{"formula": "GeNi2Sr(0001) surface", "sg": "R-3m", "case": "another cut, no spin", "xc": "r2SCAN meta-GGA", "γ_surf [J/m2]": 1.06}
{"formula": "B4FeMnNi2", "sg": "Pm", "xc": "r2SCAN meta-GGA", "E_form [eV per atom]": -0.28}
{"formula": "Ag2Te3V2", "sg": "P6_3/mmc", "case": "temperature: 300", "xc": "Boltzmann equation in the hybrid HSE06", "remark": "without scattering by spins", "average lattice thermal conductivity at 300 K from the Boltzmann transport equation (HSE06) [W/m·K]": 0.93, "phonon thermal conductivity κ_ph in the direction where it is lowest, from the Boltzmann equation with HSE06 at 300 K [W/m·K]": 0.84, "ratio of maximum to minimum directional lattice thermal conductivity at 300 K from the Boltzmann transport equation with HSE06": 1.32}
{"formula": "Cs2Cu7Nb3Te12", "sg": "Imm2", "xc": "r2SCAN meta-GGA", "shear modulus μ [GPa]": 9, "E [GPa]": 23}